Computed values

Calculations on rhombohedral SnPbLa<sub>2</sub>O<sub>6</sub> (space group #148) with GGA-PBE yield an a-axis lattice constant of 6.220 Å, a length of lattice vector c of 14.84 Å, a volumetric mass density of 7.011 g/cc, a mean nearest-neighbour (NN) spacing of 2.207 Å, a min. La–1NN distance of 2.363 Å and a maximum first-shell bond length around lanthanum of 2.608 Å.
With r²SCAN, we obtain for rhombohedral MoNbCSi (space group #160) an a-axis lattice constant of 3.129 Å, a length of lattice vector c of 19.29 Å, a volumetric mass density of 6.974 g/cc and a mean nearest-neighbour (NN) spacing of 2.272 Å.
With r²SCAN, we obtain for monoclinic Sn<sub>2</sub>CuAg<sub>5</sub> (space group #6) (+2.4% (001) biaxial strain) an a-axis lattice constant of 5.189 Å, a b-axis length of 4.840 Å, a length of lattice vector c of 5.854 Å, a volumetric mass density of 9.490 g/cc, a mean nearest-neighbour (NN) spacing of 2.882 Å and a min. Ag–1NN distance of 2.862 Å.
Calculations on monoclinic MoW<sub>2</sub>ZrN<sub>4</sub> (space group #10) ([100] axis strained uniaxially by +0.8%) with GGA-PBEsol yield an a-axis lattice constant of 5.028 Å, a b-axis length of 2.876 Å, a length of lattice vector c of 5.758 Å, a volumetric mass density of 12.18 g/cc, a mean nearest-neighbour (NN) spacing of 2.173 Å and a min. Zr–1NN distance of 2.257 Å.
With GGA-PBEsol, we obtain for monoclinic Ni<sub>3</sub>PtSi<sub>4</sub> (space group #6) (-1% (001) biaxial strain) an a-axis lattice constant of 5.166 Å, a b-axis length of 3.372 Å, a length of lattice vector c of 5.729 Å, a volumetric mass density of 8.045 g/cc, a mean nearest-neighbour (NN) spacing of 2.294 Å and a min. Pt–1NN distance of 2.360 Å.
With GGA-PBE, we obtain for orthorhombic NbZrHf<sub>2</sub>O<sub>8</sub> (space group #25) ([100] axis strained uniaxially by -0.75%) an a-axis lattice constant of 3.568 Å, a b-axis length of 3.611 Å, a length of lattice vector c of 10.42 Å, a volumetric mass density of 8.274 g/cc, a mean nearest-neighbour (NN) spacing of 2.060 Å and a min. Nb–1NN distance of 2.039 Å.
Calculations on cubic Co<sub>3</sub>Nb<sub>3</sub>B (space group #227) with GGA-PBE yield an a-axis lattice constant of 11.46 Å.
Calculations on CePbAl2O6 (space group R32) with GGA-PBE yield an a-axis lattice constant of 5.403 Å, a length of lattice vector c of 13.16 Å, a volumetric mass density of 7.448 g/cc and a mean nearest-neighbour (NN) spacing of 2.018 Å.